Calculated properties

Ag3Co3Al (R3m) | SevenNet-l3i5 (machine-learned potential) | formation energy 0.18 eV per atom
Ba$_2$OPo (P4/nmm) | GGA-PBEsol | formation energy -2.16 eV per atom
Pd2AuTl (Pm-3m) | r²SCAN | formation energy -0.15 eV per atom
EuAuP (I-4m2) | HSE | formation energy -0.90 eV per atom
C$_{20}$H$_{46}$N$_2$O$_2$Zn$_2$ (P$\bar{1}$) | rVV10 (remark: doubtful: the cell isn't fully relaxed) | formation energy -0.24 eV per atom
PdPtSb$_2$Yb$_2$ (P$\bar{4}$m2) | SevenNet-l3i5 (machine-learned potential) | formation energy -0.94 eV per atom
zinc tungsten oxide (P1) | r²SCAN | formation energy -2.04 eV per atom; vs lab value: ZnWO4 (P2/c): formation enthalpy = -1235 kJ/mol, or -2.134 eV/atom (298 K)
PbSnTe$_4$Zn$_2$ (Pmmm) | PET-OMat-S (machine-learned potential) | formation energy -0.19 eV per atom